First-principles data

formula & space group & theory & volume [Å³/atom] \\
\hline
TiSiO4 & Cmmm & GGA-PBE & 9.4 \\